Formula, Symmetry, System, Functional, Remark, Substitution energy [eV]
Al7Au, "Fm-3m, cubic", "germanium incorporated on the aluminum sublattice (next to 12 Al), site fraction 1/56", vdW-DF2, -, 0.73
L12 InPt3, "Pm-3m, cubic", "germanium incorporated on the indium sublattice, site fraction 1/8", LDA, doubtful: it includes the strain energy of another functional's geometry, 0.29